Simulation summary

| formula | space group | system | functional | remark | ²⁷Al isotropic hyperfine coupling constant [MHz] | ²⁷Al dipolar hyperfine coupling b (A_∥ = a_iso + 2b) [MHz] |
|---|---|---|---|---|---|---|
| HfSiO₄ | I4₁/amd, no. 141 | Hf-site Ti adjacent to Si-site Al, charge +2, spin 3/2, about C1 symmetry, nucleus: Al with 4 O at 1.69 to 1.81 Å, part of the defect, 1.81 Å from the atom with the most spin | DD-PBE0 on HSE06 geometries | the isotropic part lacks core polarization | -14.3 | -0.45 |
| α-Al2O3 | R-3c | Mo on Al's site, charge +1, spin 1, about C1 symmetry, nucleus: Al with 6 O at 1.85 to 1.97 Å, 3.29 Å from the atom with the most spin | DD-PBE0 on HSE06 geometries | the isotropic part lacks core polarization | 7.18 | 0.86 |
| wurtzite AlN | - | Al-site Be, charge 0, spin 1/2, about C3v symmetry, nucleus: Al with 4 N at 1.89 to 1.91 Å, 4.97 Å from the atom with the most spin, mean of 3 alike | DD-PBE0 on HSE06 geometries | the isotropic part lacks core polarization | 1.77 | 0.75 |
| alpha-quartz GeO₂ | P3₁21, no. 152 | missing O atom adjacent to Ge-site Al, charge 0, spin 1/2, about C1 symmetry, nucleus: Al with 4 O at 1.69 to 1.97 Å, part of the defect, 4.35 Å from the atom with the most spin | HSE06 | the isotropic part lacks core polarization | -0.23 | 0.30 |